DFT results

At the GGA-PBEsol level, GaAl2N3 (space group Imm2) (uniaxial [001] strain of +1.5%) shows a static εr of 9.